Calculated properties

According to r2SCAN-D4, SiO$_{2}$ with the FER framework at 261 K and a pressure of 2.1 bar (krypton as the only adsorbate) has a log10 of the Henry constant in mmol/(g bar) of 1.27.